Calculated properties

1. thermal ALD of Ru on Ru(10-15) from Ru(dmbd)(CO)3, then N2H4, doses: 10 Pa for 2 s then 100 Pa for 10 s, with 5 s purges, dmbd: 2,3-dimethylbutadiene: a mean-field microkinetic model on rev-vdW-DF2 (worse than guessing on published processes) (remark: this model missed its lab check; every site acts as a step edge in the model; the model has no sink for the precursor's carbon, so any that stays limits growth; no growth of Ru, with solid C favoured; that may be false, as this functional puts deposition too far uphill) net Ru deposition per ALD cycle at 100 °C 0.00 atoms/nm², net Ru deposition per ALD cycle at 200 °C 0.00 atoms/nm², net Ru deposition per ALD cycle at 300 °C 0.022 atoms/nm²